DFT results

LaLuO3 (space group R-3), site: La1 by PBEsol, at the ground state's structure -> predicted Ce³⁺ 5d level position below the host CBM 0.59 eV
Rh6RuTe8 (space group P-3m1) by r²SCAN+rVV10 -> shear modulus μ 41 GPa, Young's modulus E 111 GPa